compound; symmetry; functional; remark; result
stannite Ag2ZnSiSe4; I-42m; DFT (r2SCAN); -; maximum phonon frequency at Γ (simulation cell) 409.7 cm^-1
rhombohedral Cd2HgZnTe4; R3m; PET-MAD-S 1.6 (machine-learned potential); -; "lowest zone-centre optic mode frequency (negative when imaginary) 18.58 cm^-1; lattice thermal conductivity (κxx + κyy + κzz)/3 at 300 K 1.740 W/m·K; basal-plane (⊥ c) lattice thermal conductivity at T = 300 K 2.068 W/m·K; c-axis lattice thermal conductivity at 300 K 1.082 W/m·K; orientation-averaged phonon thermal conductivity at 300 K for isotopically pure material 1.756 W/m·K"
Ga3Al5As4Sb4; R3m; hybrid DFT (HSE06); -; calculated direct gap Eg,dir 0.565 eV
tetragonal WRh6Sn; P4/mmm; hybrid DFT (HSE06); doubtful: it includes the strain energy of another functional's geometry; formation enthalpy -0.45 eV atom⁻¹